First-principles data

crystal & space group & functional & result \\
\hline
Pd$_{4}$Hf$_{3}$Sb$_{4}$ & I-42m, no. 121 & r2SCAN & Hf 5d electron count per atom (filled states) 2.9; centroid of the occupied Hf 5d PDOS (E$_{VBM}$ = 0) -2.67 eV; Pd 4d electron count per atom (filled states) 9.2; centroid of the occupied Pd 4d PDOS (E$_{VBM}$ = 0) -4.00 eV; Sb 5s electron count per atom (filled states) 1.5; centroid of the occupied Sb 5s PDOS (E$_{VBM}$ = 0) -9.78 eV \\
GaW$_{3}$ & Pm-3n, no. 223 & r2SCAN & W 5d electron count per atom (filled states) 5.0; E$_{F}$-referenced center of mass of the occupied W 5d partial DOS -3.10 eV; Ga 4s electron count per atom (filled states) 1.1; E$_{F}$-referenced center of mass of the occupied Ga 4s partial DOS -8.33 eV; Ga 4p electron count per atom (filled states) 2.5; E$_{F}$-referenced center of mass of the occupied Ga 4p partial DOS -4.18 eV \\
Fe$_{8}$MnSc$_{3}$ & R3m, no. 160 & r2SCAN & Sc 3d electron count per atom (filled states) 2.0; E$_{F}$-referenced center of mass of the occupied Sc 3d partial DOS -1.47 eV; Mn 3d electron count per atom (filled states) 5.6; E$_{F}$-referenced center of mass of the occupied Mn 3d partial DOS -2.13 eV; Fe 3d electron count per atom (filled states) 6.8; E$_{F}$-referenced center of mass of the occupied Fe 3d partial DOS -1.99 eV \\
AgMnF4·4H2O & P21/m & r2SCAN+U+rVV10 & Ag 4d electron count per atom (filled states) 9.9; centroid of the occupied Ag 4d PDOS (E$_{VBM}$ = 0) -1.27 eV; Mn 3d electron count per atom (filled states) 4.8; centroid of the occupied Mn 3d PDOS (E$_{VBM}$ = 0) -4.96 eV; O 2p electron count per atom (filled states) 5.0; centroid of the occupied O 2p PDOS (E$_{VBM}$ = 0) -5.90 eV \\
FrLiCm2O4 & Cmcm & r2SCAN & Cm 6d electron count per atom (filled states) 1.3; ε_6d − E$_{VBM}$ (Cm, occupied states) -2.87 eV; Cm 5f electron count per atom (filled states) 7.1; ε_5f − E$_{VBM}$ (Cm, occupied states) -1.14 eV; O 2p electron count per atom (filled states) 5.0; centroid of the occupied O 2p PDOS (E$_{VBM}$ = 0) -2.39 eV \\
Rh$_{4}$CaB$_{4}$ & P4$_{2}$/n, no. 86 & r2SCAN & Rh 4d electron count per atom (filled states) 8.2; E$_{F}$-referenced center of mass of the occupied Rh 4d partial DOS -3.51 eV; B 2p electron count per atom (filled states) 2.4; E$_{F}$-referenced center of mass of the occupied B 2p partial DOS -4.53 eV \\
CrPoBr & P3m1, no. 156 & r2SCAN+rVV10 & Cr 3d electron count per atom (filled states) 4.8; centroid of the occupied Cr 3d PDOS (E$_{VBM}$ = 0) -2.29 eV; Po 6p electron count per atom (filled states) 4.3; centroid of the occupied Po 6p PDOS (E$_{VBM}$ = 0) -2.53 eV; Br 4p electron count per atom (filled states) 5.4; centroid of the occupied Br 4p PDOS (E$_{VBM}$ = 0) -4.50 eV \\
Sn$_{3}$GaMg$_{4}$Sr$_{2}$ & P-4m2, no. 115 & r2SCAN & Ga 4s electron count per atom (filled states) 1.6; E$_{F}$-referenced center of mass of the occupied Ga 4s partial DOS -5.55 eV; Ga 4p electron count per atom (filled states) 2.8; E$_{F}$-referenced center of mass of the occupied Ga 4p partial DOS -1.95 eV; Sn 5s electron count per atom (filled states) 1.7; E$_{F}$-referenced center of mass of the occupied Sn 5s partial DOS -7.28 eV \\
VLi$_{2}$Rb$_{3}$F$_{8}$ & P-3m1, no. 164 & r2SCAN+U & Rb 4p electron count per atom (filled states) 6.0; centroid of the occupied Rb 4p PDOS (E$_{VBM}$ = 0) -9.64 eV; V 3d electron count per atom (filled states) 2.9; centroid of the occupied V 3d PDOS (E$_{VBM}$ = 0) -2.40 eV; F 2p electron count per atom (filled states) 5.8; centroid of the occupied F 2p PDOS (E$_{VBM}$ = 0) -3.98 eV \\
MnLaSi$_{2}$ & Cmcm, no. 63 & r2SCAN & La 5d electron count per atom (filled states) 2.3; E$_{F}$-referenced center of mass of the occupied La 5d partial DOS -2.80 eV; La 4f electron count per atom (filled states) 0.2; E$_{F}$-referenced center of mass of the occupied La 4f partial DOS -1.75 eV; Mn 3d electron count per atom (filled states) 5.6; E$_{F}$-referenced center of mass of the occupied Mn 3d partial DOS -3.13 eV \\
Heusler SnPd$_{2}$Tm & - & r2SCAN & Tm 5d electron count per atom (filled states) 2.1; E$_{F}$-referenced center of mass of the occupied Tm 5d partial DOS -3.06 eV; Pd 4d electron count per atom (filled states) 9.3; E$_{F}$-referenced center of mass of the occupied Pd 4d partial DOS -3.37 eV; Sn 5s electron count per atom (filled states) 1.3; E$_{F}$-referenced center of mass of the occupied Sn 5s partial DOS -8.05 eV \\
Ba2PrNbO6 & P21/c & r2SCAN & Ba 5p electron count per atom (filled states) 5.9; centroid of the occupied Ba 5p PDOS (E$_{VBM}$ = 0) -10.67 eV; Pr 5d electron count per atom (filled states) 1.4; centroid of the occupied Pr 5d PDOS (E$_{VBM}$ = 0) -2.15 eV; Nb 4d electron count per atom (filled states) 2.5; centroid of the occupied Nb 4d PDOS (E$_{VBM}$ = 0) -2.99 eV \\
MgCl$_{2}$·2H$_{2}$O & C2/m, no. 12 & r2SCAN+rVV10 & O 2p electron count per atom (filled states) 5.1; centroid of the occupied O 2p PDOS (E$_{VBM}$ = 0) -3.81 eV; H 1s electron count per atom (filled states) 0.3; centroid of the occupied H 1s PDOS (E$_{VBM}$ = 0) -6.61 eV; Cl 3p electron count per atom (filled states) 5.7; centroid of the occupied Cl 3p PDOS (E$_{VBM}$ = 0) -0.94 eV \\
C$_{18}$H$_{6}$Ag$_{2}$N$_{14}$ & P2$_{1}$/c, no. 14 & r2SCAN+rVV10 & H 1s electron count per atom (filled states) 0.6; centroid of the occupied H 1s PDOS (E$_{VBM}$ = 0) -6.45 eV \\
In$_{5}$AgCa$_{2}$ & Cmcm, no. 63 & r2SCAN & Ag 4d electron count per atom (filled states) 9.8; E$_{F}$-referenced center of mass of the occupied Ag 4d partial DOS -5.10 eV; In 5s electron count per atom (filled states) 1.2; E$_{F}$-referenced center of mass of the occupied In 5s partial DOS -5.62 eV; In 5p electron count per atom (filled states) 2.4; E$_{F}$-referenced center of mass of the occupied In 5p partial DOS -2.93 eV \\
Ga$_{3}$Ir$_{4}$ZrLa$_{2}$ & P-4m2, no. 115 & r2SCAN & Ir 5d electron count per atom (filled states) 8.0; E$_{F}$-referenced center of mass of the occupied Ir 5d partial DOS -2.68 eV; Ga 4s electron count per atom (filled states) 1.2; E$_{F}$-referenced center of mass of the occupied Ga 4s partial DOS -7.11 eV; Ga 4p electron count per atom (filled states) 2.2; E$_{F}$-referenced center of mass of the occupied Ga 4p partial DOS -3.17 eV \\